Simulation summary

At the Stillinger-Weber (force field) level, CdZnTe2 (space group P3m1, no. 156) shows a bulk modulus B of 48 GPa.

According to PET-OMAD-S (machine-learned potential), PbSnC2 (space group P-4m2) has a bulk modulus B of 113 GPa.

According to MACE-MPA-0 (machine-learned potential), TiTaNbNi9 (space group P4mm) has a bulk modulus B of 192 GPa.

According to PET-OMat-S (machine-learned potential), Fe6PtCo (space group P4/mmm) has a bulk modulus B of 165 GPa.

Experimentally, Au (Fm-3m) has a bulk modulus of 180 GPa (fcc). According to PW91, fcc gold has a bulk modulus B of 139 GPa.

At the PET-OMAD-S (machine-learned potential) level, Cd3PBi (space group Cmme) shows a bulk modulus B of 46 GPa.

At the PBEsol+D3(BJ) level, Ag2AlGaS4 (space group I-4, no. 82) shows a bulk modulus B of 80 GPa.

According to PET-MAD-S 1.6 (machine-learned potential), NbAl5 (space group P-3m1) has a bulk modulus B of 99 GPa.

According to PET-MAD-S 1.6 (machine-learned potential), InScO3 (space group P63/mmc, no. 194) has a bulk modulus B of 167 GPa.

According to SevenNet-l3i5+D3(BJ) (machine-learned potential), Cd3Zn4S4Se3 (space group R3m, no. 160) has a bulk modulus B of 62 GPa.

According to PBE+D3(BJ), Mg2AsI (space group R3m, no. 160) has a bulk modulus B of 27 GPa.

At the DFT (PBE) level, TlAlPAs (space group Pmm2) shows a bulk modulus B of 56 GPa.

According to SevenNet-0+D3(BJ) (machine-learned potential), CaZrO2I2 (space group P4mm, no. 99) has a bulk modulus B of 34 GPa.

When Sb (R-3m) is measured, the bulk modulus is 38.3 GPa (298 K, isothermal). At the PBE+D3(BJ) level, elemental antimony (space group Pm-3m, no. 221) shows a bulk modulus B of 62 GPa.

Experimentally, GeO2 (P42/mnm) has a bulk modulus of 257.6 GPa (rutile, ultrasonics). According to PBE+D3, rutile GeO2 (space group P42/mnm) has a bulk modulus B of 186 GPa.

At the PET-OMat-S (machine-learned potential) level, CdSnSeTe (space group P3m1, no. 156) shows a bulk modulus B of 27 GPa.

According to PET-OMAD-S (machine-learned potential), Ta3Ti2C3Si2 (space group R3m) has a bulk modulus B of 193 GPa.

At the PET-MAD-S 1.6 (machine-learned potential) level, TiMoS5 (space group Pmn21, no. 31) (remark: doubtful: it relaxed to a cell whose proportions differ from the given one's by over 8%) shows a bulk modulus B of 26 GPa.

Experimentally, Nb (Im-3m) has a bulk modulus of 163.78 GPa (298 K). According to WC, bcc columbium has a bulk modulus B of 182 GPa.

At the MEAM (force field) level, CoAl3 (space group P-6m2, no. 187) shows a bulk modulus B of 111 GPa.

According to DFT (PBEsol), Rb2SnPbI6 (space group P4/mmm, no. 123) has a bulk modulus B of 18 GPa.

At the optB88-vdW level, 1T-platinum disulphide (cell parameters taken from PtSe2) shows a bulk modulus B of 20 GPa.

At the PET-MAD-S 1.6 (machine-learned potential) level, Co2NCl (space group P-4m2) shows a bulk modulus B of 118 GPa.

According to MACE-MPA-0 (machine-learned potential), Ag2CuBi (space group P3m1, no. 156) has a bulk modulus B of 61 GPa.